Calculated properties

Calculations on ordered MgSi$_{0.75}$Ge$_{0.25}$N$_2$ [P1] with optB88-vdW (remark: doubtful: it includes the strain energy of another functional's geometry) yield an energy of mixing from MgSiN2 and MgGeN2 in the Pna21 structure of 5.199 meV/atom.